DFT results

Q: What does r²SCAN give for Ca2AuSn in Amm2?
A: The absorption of a small sphere in water (400 to 700 nm) is 21 μm²/μm³ and the absorption of a small sphere in water (700 to 1350 nm) is 5.9 μm²/μm³.

Task: estimate the r²SCAN result for AgGa5S8 in P-42m.
Answer: electrons per atom (filled shells, Ag 4d) 9.8, band centre from the valence band top (filled shells, Ag 4d) -2.87 eV, electrons per atom (filled shells, Ga 4s) 1.0, band centre from the valence band top (filled shells, Ga 4s) -8.21 eV, electrons per atom (filled shells, Ga 4p) 1.7 and electrons per atom (filled shells, S 3p) 4.6

Q: What does r²SCAN give for Fr3LaSb2O6 in P-3m1?
A: The mean electron effective mass is 2.10 electron masses.

Q: What does r2SCAN+U give for MnTaO4 in P2/c?
A: The calculated band gap is 0.93 eV.

Q: What does r²SCAN give for Zr3GeAs2 in Immm?
A: The mean interband ε2 from 800 to 2500 nm is 11.

Q: What does r²SCAN give for FeNi2CuN in P4/mmm?
A: The resistivity times mean free path along worst axis is 31.8 ×10⁻¹⁶ Ω m².

Q: What does r²SCAN give for Y2RhGe2 in P4/mbm?
A: The mean Bader charge (Y) is 1.58 e, the mean Bader charge (Rh) is -1.04 e and the mean Bader charge (Ge) is -1.05 e.

Q: What does r²SCAN give for MgAuIn in F-43m?
A: The wavelength (dip in reflectance) is 440 nm and the reflectance (dip in reflectance) is 21 %.

Q: What does r2SCAN with spin–orbit coupling give for rhenium tetraphosphide (ReP4) in Pbca?
A: The valence spin splitting is 0.00 meV, the valence spin splitting coefficient α is 0.00 eV Å, the conduction spin splitting is 0.00 meV and the conduction spin splitting coefficient α is 0.00 eV Å.

Task: estimate the r²SCAN result for LaIr2Ga3 in Cmcm.
Answer: bulk modulus 135 GPa

Task: estimate the r²SCAN result for Y8C3As2 in C2/m.
Answer: volume 24.2 Å³ per atom

Task: estimate the r²SCAN result for ZrNi6Ga6 in Immm.
Answer: shear modulus 79.2 GPa, Young's modulus 204 GPa, Poisson ratio 0.29, density 8.44 g/cm³, hydrostatic bulk modulus 161 GPa and universal anisotropy index 0.15

Q: What does r²SCAN give for Zr3Ru3SiP2 in P-62m?
A: The electrons per atom (filled shells, P 3p) is 3.6 and the band centre from the Fermi level (filled shells, P 3p) is -4.92 eV.

Task: estimate the r2SCAN+rVV10 result for Cs2Sc2TiS6 in C2/m.
Answer: volume 26.1 Å³ per atom

Q: What does HSE06 give for Cs2SrCaBr6 in Fm-3m?
A: The calculated least direct gap is 5.56 eV and the calculated band gap with spin-orbit coupling is 5.46 eV.

Q: What does r²SCAN give for Tl3Cr2HfSe6 in C2/m?
A: The resistivity times mean free path along worst axis is 104 ×10⁻¹⁶ Ω m² and the spin polarisation of current is 94 %.

Task: estimate the HSE06 result for Mn3O4F2 in P21/c.
Answer: sizes of the largest moments within atomic spheres (Mn) 3.37 μB

Q: What does r2SCAN+rVV10 give for CsMnThS3 in Cmcm?
A: The band centre from the Fermi level (filled shells, Th 5f) is -3.23 eV, the electrons per atom (filled shells, S 3p) is 4.8 and the band centre from the Fermi level (filled shells, S 3p) is -4.41 eV.

Task: estimate the r²SCAN result for Zr2IrGa3 in Cm.
Answer: plasma frequency 3.08 eV, rms Fermi velocity 3.43 ×10⁵ m/s, resistivity times mean free path 19.5 ×10⁻¹⁶ Ω m², lowest plasma frequency 2.71 eV, highest plasma frequency 3.49 eV and resistivity times mean free path along best axis 15.6 ×10⁻¹⁶ Ω m²

Q: What does r²SCAN give for Sr2RhZn3Ge4 in P-4m2?
A: The resistivity times mean free path along worst axis is 30.9 ×10⁻¹⁶ Ω m².

Task: estimate the HSE06 result for Sr4RhNbO8 in Cmmm.
Answer: calculated least direct gap 3.30 eV and calculated band gap with spin-orbit coupling 3.25 eV

Task: estimate the r²SCAN result for ammonium lanthanum sulfate (NH4La(SO4)2) in P21/m.
Answer: electrons per atom (filled shells, La 4f) 0.2, band centre from the valence band top (filled shells, La 4f) -2.38 eV, electrons per atom (filled shells, S 3p) 1.2, band centre from the valence band top (filled shells, S 3p) -5.91 eV, electrons per atom (filled shells, O 2p) 4.8 and band centre from the valence band top (filled shells, O 2p) -2.60 eV

Task: estimate the r²SCAN result for vanadium nitride (VN) in I41md.
Answer: quadrupole coupling size (N) 0.341 MHz and highest NQR line (N) 0.289 MHz

Q: What does r2SCAN+U give for NaEuCu2F8 in I422?
A: The mean Bader charge (Na) is 0.91 e, the mean Bader charge (Eu) is 2.33 e, the mean Bader charge (Cu) is 1.43 e and the mean Bader charge (F) is -0.76 e.